compound; system; functional; remark; result
coincidence interface of Mo(110) with two sheets of graphene; supercell with 16:22 surface unit cells, rotation angle 6.2°, in-plane strains in graphene of -0.1% and -2.6%; rev-vdW-DF2; "the same calculation in r2SCAN missed its lab check; an idealized interface; a lower structure may exist"; interfacial adhesion energy 0.89 J/m^2
Al-terminated θ-CuAl2(110) / 7 atomic planes of N-terminated rock-salt TiN(111) / Al-terminated θ-CuAl2(110) junction; stacking sequence from the bottom, 7:19:7 surface-cell match, coherency strain at most 1.8%, relative azimuthal rotation of close-packed rows between neighbours 10° then 10°; r²SCAN; "this method missed its lab check; an idealized interface; a layer is distorted or partly rebuilt; a lower structure may exist"; Wa, TiN/overlying CuAl₂ interface 2.69 J/m^2
the fcc Rh(111) / D022 Al3Ti(112) junction; listed from the bottom up, matched at 13:3 surface cells, strained by up to 2.2%, each crystal's close-packed rows turned from the last one's by 21°; r²SCAN; "this method missed its lab check; an idealized interface; it has moments that may be an artifact"; W_adh, Al₃Ti on Rh 4.34 J/m^2
Cu(111) under a methylated silica monolayer that faces it with 4 hydroxyl groups per Si8O12 cell; a stand-in for low-k material; r²SCAN; "not checked against measurements; an idealized interface"; interfacial adhesion energy 0.114 J/m^2
the hcp Ti(0001) / bcc Mo(110) junction; listed from the bottom up, matched at 14:15 surface cells, strained by up to 0.7%, close-packed rows parallel; PBEsol; "the same calculation in r2SCAN missed its lab check; an idealized interface"; Wad (Mo on Ti) 5.24 J/m^2
W-terminated WC-type WC(0001) / bcc Mo(110) junction; bottom-up, matched 14:15 in-plane cells, ≤ 1.1% lattice strain, aligned close-packed directions; r²SCAN; "this method missed its lab check; an idealized interface"; work of adhesion between WC (bottom) and Mo (top) 5.48 J/m^2
bcc-Mo(110)/B1-TiC(001)/bcc-Mo(110) trilayer with 4 atomic layers of TiC; stacking sequence from the bottom, 7:5:7 surface-cell match, coherency strain at most 2%, relative azimuthal rotation of close-packed rows between neighbours 9° then 9°; RPBE; "the same calculation in r2SCAN missed its lab check; an idealized interface"; adhesion energy per unit area at the upper Mo/TiC interface 3.02 J/m^2
B20 CoSi(001) / 7 atomic planes of N-terminated rock-salt TiN(111) / B20 CoSi(001) junction; stacking sequence from the bottom, 5:12:5 surface-cell match, coherency strain at most 2.4%, relative azimuthal rotation of close-packed rows between neighbours 7° then 7°; PBEsol; "the same calculation in r2SCAN missed its lab check; an idealized interface"; Wa, TiN/overlying CoSi interface 2.18 J/m^2
CsCl-type NiAl(110) / CsCl-type RuAl(110) junction; stack given from the bottom up, maximum strain 2.1%, parallel close-packed rows; PBEsol; "the same calculation in r2SCAN missed its lab check; an idealized interface"; work of adhesion Wad of the NiAl (lower)/RuAl (upper) interface 4.59 J/m^2
bcc Mo(110) / D022 Al3Ti(112) junction; bottom-up, matched 12:3 in-plane cells, ≤ 0.8% lattice strain, aligned close-packed directions; r²SCAN; "this method missed its lab check; an idealized interface; it has moments that may be an artifact"; W_adh, Al₃Ti on Mo 4.19 J/m^2
the fcc Ir(111) / 4 atomic planes of bcc Ta(110) / fcc Ir(111) junction; listed from the bottom up, matched at 6:5:6 surface cells, strained by up to 0.9%, each crystal's close-packed rows turned from the last one's by 19° then 19°, the two leads twinned; r²SCAN; "this method missed its lab check; an idealized interface"; Dupré work of adhesion of the Ta/upper Ir interface 5.73 J/m^2
the hcp Ru(0001) / 1 atomic plane of rock-salt TiN(001) / hcp Ru(0001) junction; listed from the bottom up, matched at 16:11:16 surface cells, strained by up to 2.1%, each crystal's close-packed rows turned from the last one's by 4° then 4°; r²SCAN; "this method missed its lab check; an idealized interface; a layer is distorted or partly rebuilt; a lower structure may exist"; adhesion energy per unit area at the upper Ru/TiN interface 2.41 J/m^2
fcc-Rh(111)/CsCl-structured RuAl(110) heterointerface; bottom-up, matched 10:5 in-plane cells, ≤ 2.5% lattice strain, aligned close-packed directions; RPBE; "the same calculation in r2SCAN missed its lab check; an idealized interface"; W_adh, RuAl on Rh 3.72 J/m^2
bcc W(110) / 7 atomic planes of N-terminated rock-salt TiN(111) / hcp Ru(0001) junction; stacking sequence from the bottom, 10:9:12 surface-cell match, coherency strain at most 3.1%, relative azimuthal rotation of close-packed rows between neighbours 0° then 29°; RPBE; "the same calculation in r2SCAN missed its lab check; an idealized interface"; "work of adhesion per unit area between the lower tungsten crystal and TiN 3.51 J/m^2; adhesion energy per unit area at the upper Ru/TiN interface 1.87 J/m^2"
coincidence interface of tetragonal MoSi2(110) with N-terminated wurtzite AlN(000-1); surface cell ratio 4:9, misorientation 0.1°, ε1 = -2.8% and ε2 = -3.1% in AlN; RPBE; "the same calculation in r2SCAN missed its lab check; an idealized interface; a lower structure may exist"; "interfacial adhesion energy 3.42 J/m^2; work of separation along the original interface plane, each face keeping its interfacial atoms 4.32 J/m^2"
the coincidence interface of C54 TiSi2(001) with Si-terminated 3C-SiC(111); matched at 3:7 surface cells, rotated by 10.7°, SiC strained by 1.6% and 1%, with a the shortest axis and c the longest; PBEsol; "the same calculation in r2SCAN missed its lab check; an idealized interface; its electronic or magnetic state is unsure"; "interfacial adhesion energy 3.27 J/m^2; work of separation along the original interface plane, each face keeping its interfacial atoms 3.36 J/m^2"